Computed values

1. amorphous Ta54Pb25Zr21 oxide: r2SCAN+rVV10 (remark: a learned potential made the glass) glass-limit thermal conductivity at 300 K from Cahill's formula 0.66 W m-1 K-1, high-temperature limit of the Cahill-Pohl minimum thermal conductivity 0.70 W m-1 K-1, longitudinal sound speed cL 3.61 km/s, transverse sound velocity vt 1.98 km/s
2. amorphous La53Zr40Ge7 oxide: r2SCAN+rVV10 (remark: a learned potential made the glass) glass-limit thermal conductivity at 300 K from Cahill's formula 0.85 W m-1 K-1, high-temperature limit of the Cahill-Pohl minimum thermal conductivity 0.94 W m-1 K-1, longitudinal sound speed cL 5.01 km/s, transverse sound velocity vt 2.54 km/s
3. amorphous Sn80In20 oxide: r2SCAN+rVV10 (remark: a learned potential made the glass) glass-limit thermal conductivity at 300 K from Cahill's formula 0.92 W m-1 K-1, high-temperature limit of the Cahill-Pohl minimum thermal conductivity 1.0 W m-1 K-1, longitudinal sound speed cL 5.03 km/s, transverse sound velocity vt 2.58 km/s
4. IZO glass (In:Zn = 80:20): r2SCAN+rVV10 (remark: a learned potential made the glass) glass-limit thermal conductivity at 300 K from Cahill's formula 0.91 W m-1 K-1, high-temperature limit of the Cahill-Pohl minimum thermal conductivity 1.0 W m-1 K-1, longitudinal sound speed cL 5.07 km/s, transverse sound velocity vt 2.52 km/s
5. titanium niobium tantalum oxide glass (Nb/(Ti+Nb+Ta) = 0.35, Ta/(Ti+Nb+Ta) = 0.14): r2SCAN+rVV10 (remark: a learned potential made the glass) glass-limit thermal conductivity at 300 K from Cahill's formula 0.99 W m-1 K-1, high-temperature limit of the Cahill-Pohl minimum thermal conductivity 1.1 W m-1 K-1, longitudinal sound speed cL 5.21 km/s, transverse sound velocity vt 2.85 km/s
6. silicon titanium phosphorus zirconium oxide glass (Ti/(Si+Ti+P+Zr) = 0.18, P/(Si+Ti+P+Zr) = 0.14, Zr/(Si+Ti+P+Zr) = 0.07): r2SCAN+rVV10 (remark: a learned potential made the glass) glass-limit thermal conductivity at 300 K from Cahill's formula 0.96 W m-1 K-1, high-temperature limit of the Cahill-Pohl minimum thermal conductivity 1.1 W m-1 K-1, longitudinal sound speed cL 5.15 km/s, transverse sound velocity vt 3.12 km/s
7. Si0.079C0.921:H glass (37 at.% H, 2.459 g/cc): r2SCAN+rVV10 (remark: a learned potential made the glass; the glass is under strong stress) glass-limit thermal conductivity at 300 K from Cahill's formula 2.0 W m-1 K-1, high-temperature limit of the Cahill-Pohl minimum thermal conductivity 4.4 W m-1 K-1, longitudinal sound speed cL 12.2 km/s, transverse sound velocity vt 6.84 km/s
8. Si0.298C0.649N0.053:H glass (6 at.% H, 2.060 g/cc): r2SCAN+rVV10 (remark: a learned potential made the glass) glass-limit thermal conductivity at 300 K from Cahill's formula 1.4 W m-1 K-1, high-temperature limit of the Cahill-Pohl minimum thermal conductivity 2.0 W m-1 K-1, longitudinal sound speed cL 8.96 km/s, transverse sound velocity vt 5.30 km/s
9. Si-Ti-O glass (cation ratio Si:Ti = 84:16): r2SCAN+rVV10 (remark: a learned potential made the glass) glass-limit thermal conductivity at 300 K from Cahill's formula 0.98 W m-1 K-1, high-temperature limit of the Cahill-Pohl minimum thermal conductivity 1.1 W m-1 K-1, longitudinal sound speed cL 5.50 km/s, transverse sound velocity vt 3.25 km/s
10. aluminum hafnium silicon oxide glass (Al0.86Hf0.07Si0.07O1.57): r2SCAN+rVV10 (remark: a learned potential made the glass) glass-limit thermal conductivity at 300 K from Cahill's formula 1.4 W m-1 K-1, high-temperature limit of the Cahill-Pohl minimum thermal conductivity 1.7 W m-1 K-1, longitudinal sound speed cL 7.29 km/s, transverse sound velocity vt 4.00 km/s
11. zinc indium germanium gallium oxide glass (In/(Zn+In+Ge+Ga) = 0.17, Ge/(Zn+In+Ge+Ga) = 0.15, Ga/(Zn+In+Ge+Ga) = 0.06): r2SCAN+rVV10 (remark: a learned potential made the glass) glass-limit thermal conductivity at 300 K from Cahill's formula 0.93 W m-1 K-1, high-temperature limit of the Cahill-Pohl minimum thermal conductivity 1.0 W m-1 K-1, longitudinal sound speed cL 4.97 km/s, transverse sound velocity vt 2.47 km/s
12. In2ZnO4 glass: r2SCAN+rVV10 (remark: a learned potential made the glass) glass-limit thermal conductivity at 300 K from Cahill's formula 0.90 W m-1 K-1, high-temperature limit of the Cahill-Pohl minimum thermal conductivity 1.0 W m-1 K-1, longitudinal sound speed cL 5.01 km/s, transverse sound velocity vt 2.48 km/s